Simulation summary

La3Pd2Ag [R-3c], (11-20) surface, 11.5 Å film
functional: DFT (PBEsol)
density of states N(E) averaged over approximately EF ± 0.2 eV: 0.991 states/eV per atom

LaBiTe [Pnma]
functional: DFT (PBEsol)
K0: 56 GPa

Hf₂MoRu [P4/mmm, tetragonal], (110) facet, film thickness 9.1 Å
functional: HSEsol
calculated electronic band gap: 0.00 eV

Ba₂LaO₃, (001) surface slab, ca. 12 Å thick, in the ordered crystal's own setting, outermost Ba sites occupied by Sr
functional: HSE06 hybrid DFT
WF: 2.77 eV

Ta₁₁Mo₅ [Pm, monoclinic]
functional: HSE12s
density of states N(E) averaged over approximately EF ± 0.4 eV: 0.886 states/eV per atom

Sc₆Si₂Te₃Se [P1̄, triclinic], neutral vacancy on the tellurium sublattice (V(Te)) (site 2 of 2), 36-atom simulation cell, with respect to the elemental phases
functional: PET-OMat-S (machine-learned potential)
defect formation enthalpy ΔHf: 3.33 eV

TiHfZr₇ [P6̄m2, hexagonal]
functional: DFT (PBEsol)
mean atomic volume: 21.4 Å^3/atom

Ag₃GaTe₄ [I4̄2m, tetragonal], phosphorus substituting for tellurium (P(Te)), 1-in-16 replacement
functional: DFT-LDA
density of states N(E) averaged over approximately EF ± 0.4 eV: 0.582 states/eV per atom

Ba₂TaO₄ [I4/mmm, tetragonal]
functional: DFT (PBEsol)
elastic constant C33: 215.1 GPa
elastic constant C44: 39.30 GPa
VRH Poisson's ratio: 0.304
vL (polycrystal): 5.121 km s⁻¹
aggregate shear-wave velocity VS: 2.719 km s⁻¹
Debye temperature ΘD from the average sound velocity: 361.6 K

Ga₆Al₂As₃Sb₅ [Pm, monoclinic]
functional: DFT (PBEsol)
cell parameter a: 10.28 Å
unit-cell edge length b: 4.219 Å
lattice constant c: 10.30 Å

ScBi₃Se₆ [P2₁/m, monoclinic], (010) facet, film thickness 8.0 Å
functional: DFT-LDA
calculated minimum vertical band gap: 0.946 eV

SrAl₂Te₄, (100) surface slab, ca. 12 Å thick, in the ordered crystal's own setting, outermost Te sites occupied by S
functional: HSEsol
E_vac − E_CBM: 3.04 eV

Ni3Sn2Sb2 [Cm]
functional: r²SCAN+rVV10
density of states N(E) averaged over approximately EF ± 0.2 eV: 0.397 states/eV per atom

Au₂Sn [I4/mmm, tetragonal], (101) facet, film thickness 17.0 Å
functional: r²SCAN+SOC
WF: 4.28 eV

Cs2CdSnCl6 [Fm-3m], S substituting for Cl, 1 in 18
functional: HSE06 hybrid DFT
remark: doubtful: it includes the strain energy of another functional's geometry
substitution energy: 2.54 eV

Zn₂Si₃O₈ [C2/m, monoclinic], gallium substituting for zinc (Ga(Zn)), 1-in-6 replacement
functional: HSE06 hybrid DFT
substitution energy: 1.91 eV

Au3In [Pmmn]
functional: HSE06 hybrid DFT
density of states N(E) averaged over approximately EF ± 0.4 eV: 0.276 states/eV per atom

La₃ZnO [Imma, orthorhombic], neutral vacancy on the oxygen sublattice (V(O)), calculated in a cell of 30 atoms
functional: r²SCAN+rVV10
density of states N(E) averaged over approximately EF ± 0.4 eV: 0.758 states/eV per atom

IrNi₃ [P4/mmm, tetragonal]
functional: PET-OMat-S (machine-learned potential)
remark: without LO-TO splitting
ω_max(Γ): 262 cm-1

NiCuS₄ [C2/c, monoclinic]
functional: HSE06 hybrid DFT
remark: doubtful: it includes the strain energy of another functional's geometry
formation energy from the elements: -0.16 eV per atom

Nb6O [C2/m], N substituting for O, 1 in 4
functional: SevenNet-0 (machine-learned potential)
substitution energy: 0.20 eV

Cs₂NiAs₂ [C2/c, monoclinic], phosphorus substituting for arsenic (P(As)), 1-in-12 replacement
functional: HSE06 hybrid DFT
cell parameter a: 7.222 Å
unit-cell edge length b: 14.70 Å
lattice constant c: 6.143 Å
average distance from the dopant site to its 3 nearest neighbors: 2.251 Å
relative change in volume per atom: -0.511 %

ZnCd3Hg6S2Te8 [Cm]
functional: r2SCAN meta-GGA
average bond length from Cd to its 4 closest atoms: 2.737 Å
average bond length from Zn to its 4 closest atoms: 2.601 Å

In₃GaAl₄As₈ [Cm, monoclinic], silicon substituting for indium (Si(In)) (site 3 of 3), 1-in-6 replacement
functional: DFT-LDA
calculated energy gap between occupied and unoccupied states: 0.000 eV